DFT results

| Compound | Symmetry | System | Method | Lattice parameter a [Å] | c-axis length [Å] | Average distance from the dopant site to its 6 nearest neighbors [Å] | Relative variation of the volume per atom [%] |
|---|---|---|---|---|---|---|---|
| Na2LiIrCl6 | R3 | Pb substituting for Na (site 1 of 2), 1 in 8 | r2SCAN | 6.482 | 20.00 | 2.902 | 2.333 |